Calculated properties

PET-OMat-S (machine-learned potential) run on Ca3MgZn2N2Sb2 (space group Pm) finished: ΔHf = -0.64 eV/atom
DFT-r2SCAN run on Hf4AuCu2Ga (space group R-3m) finished: incompressibility = 142 GPa
PET-OMat-S (machine-learned potential) run on Mg5Ru4In (space group P4/mmm) finished: C44 = 54.55 GPa, Poisson's ratio (Hill) = 0.291
DFT-PBEsol run on Ga5N3O3 (space group Pmm2) finished: average volume per atom = 12.3 A^3/atom
r2SCAN+D3(BJ) run on TiSn2S2Te2Se2 (space group C2/m), biaxially strained by -3% in the (100) plane (remark: doubtful) finished: E(ε) − E(0) = 8.585 meV per atom
MN15-L run on TiTa2Mo5 (space group I4/mmm), +1.6% uniaxial strain parallel to [110] finished: D(E) averaged from about 0.2 eV below to about 0.2 eV above EF = 0.739 states/eV per atom
PET-OMat-S (machine-learned potential) run on GeSi4C (space group Imm2), +0.8% uniaxial strain parallel to [010] finished: average volume per atom = 17.2 A^3/atom
SevenNet-l3i5 (machine-learned potential) run on MnNi3Al2 (space group P-3m1) finished: average volume per atom = 12.1 A^3/atom
SG4 run on TiHfIn (space group P4/nmm) finished: D(E) averaged from about 0.2 eV below to about 0.2 eV above EF = 0.988 states/eV per atom
PET-OMat-S (machine-learned potential) run on HfZrTi2Pd4Cu4Zn4 (space group I-42m) finished: minimum optical phonon frequency ω_min at the Γ point (imaginary modes negative) = -28.93 cm-1
BEEF-vdW run on ordered Cd0.6Hg0.4S (space group Imm2) finished: transverse sound velocity vt of the polycrystalline aggregate = 1.593 km/s, ΘD (elastic) = 178.0 K
DFT-PBEsol run on Co (space group R-3m) finished: D(E) averaged from about 0.2 eV below to about 0.2 eV above EF = 0.938 states/eV per atom, average electron speed at the Fermi level = 3.326 10⁵ m/s, spin polarisation in the vicinity of the Fermi level = -66.36 %, VRH shear modulus G = 113.3 GPa, Hill-averaged Young's modulus = 294.6 GPa, C11 = 405.9 GPa; vs observed: Co (hcp (A3), P63/mmc): shear modulus 79.92 GPa; Co (α (hexagonal), P63/mmc): Young's modulus 215 GPa (293 K)
DFT-HSE06 run on HfZrSn2O8 (space group Pm) finished: calculated energy gap = 4.56 eV
DFT-r2SCAN run on Ta4NbFe (space group C2/m) finished: lattice parameter along the a axis = 10.32 angstrom, length of lattice vector b = 3.235 angstrom, c = 6.372 angstrom, density = 14.38 g/cc, mean nearest-neighbour (NN) spacing = 2.734 angstrom, lattice angle β of the conventional cell = 108.7 °
MACE-MPA-0 (machine-learned potential) run on La6Sn3N2 (space group I4/mmm) (remark: without LO-TO splitting) finished: top zone-centre optical mode = 345 cm-1
PBEsol+DMFT run on Ti2IrSi2 (space group P4/mbm) finished: maximum long-time d-shell magnetic moment in the paramagnetic phase = 0.156 μB, max. instantaneous d moment = 1.624 μB, mass enhancement m*/m = 1.152